DFT results

α-cristobalite SiO2 (101) with silanol number α_OH = 4.9 nm⁻² (single silanols), C atom (in C6H18HfN3OZn; bonded to 3 H and N; one of 6 alike) of the adsorbed product of the step Zn-O-H* + Hf(NMe2)4 → Zn-O-Hf(NMe2)3* + HNMe2 (earlier: ZnMe2 binds at O-H and loses Me as CH4, then H2O replaces the grafted group's Me with OH, releasing CH4), areal coverage of 0.61 per square nanometer by PBEsol ΔSCF on r²SCAN+rVV10 geometries (remark: its lab check passed, but had no case like this; the product may have lower forms) → C 1s core-level binding energy (CLBE, from the surface's pre-adsorption vacuum level, aligned to one measured peak) 291.50 eV
bare Ru(0001), C atom (in C6H5CoO; bonded to H, 2 C and Co; one of 5 alike) of reacted CoCp(CO)2 (split into C6H5CoO (on Ru) and CO (on Ru)), coverage 0.99 per nm² by PBEsol ΔSCF on r²SCAN+rVV10 geometries (remark: its lab check passed, but had no case like this; other products may be lower) → carbon 1s electron binding energy below the Fermi level after calibration against a single experimental peak 284.27 eV